First-principles data

With r2SCAN, we obtain for an O atom (bonded to 2 In and 1 Ga; 2.92 Å from the defect) at an O vacancy holding one H (charge -1; as H on metal; the missing O was bonded to 2 Ga and 1 Zn; nearest metals Zn at 1.5 Å, Ga at 1.7 Å, Ga at 2.1 Å, In at 3.3 Å and In at 3.8 Å) in amorphous InGaZnO4 of low density (5.24 g/cm³) (remark: such values missed their lab check; a learned potential made the glass; metals trap two of the electrons, and in HSE06 such forms are almost never as stable as charge +1) a ¹⁷O C_Q of 5.67 MHz and a quadrupole asymmetry parameter η of 0.45.